DFT results

hybrid DFT (HSE06) gives a boron–nitrogen divacancy in c-boron nitride (charge +2, spin 1, about C3v symmetry, nucleus: B with 4 N at 1.53 to 1.58 Å, 1.53 Å from the atom with the most spin, mean of 3 alike) (remark: the sign means little, as η is near 1) a ¹¹B quadrupolar coupling constant CQ of 0.29 MHz and an electric field gradient asymmetry parameter of 0.99.

r²SCAN on HSE06 geometries gives a complex of substitutional B and substitutional In in diamond cubic elemental silicon (charge -1, spin 1/2, about C3v symmetry, nucleus: B with 3 Si at 2.04 Å and 1 In at 2.46 Å, part of the defect and with the most spin) a ¹¹B quadrupolar coupling constant CQ of 1.42 MHz and a Voronoi spin population of the atom of 0.285 electrons.

hybrid DFT (HSE06) predicts that a complex of a B-on-Si substitution and a Mg-on-Si substitution in low quartz (silicon(IV) oxide) (charge -2, spin 1/2, about C1 symmetry, nucleus: B with 4 O at 1.44 to 1.47 Å, part of the defect, 1.47 Å from the atom with the most spin) has a ¹¹B quadrupolar coupling constant CQ of -0.33 MHz, an electric field gradient asymmetry parameter of 0.63, a Voronoi spin population of the atom of -0.012 electrons, a s-orbital spin population in the atom's PAW sphere of -0.005 electrons and a p-orbital spin population in the atom's PAW sphere of -0.015 electrons.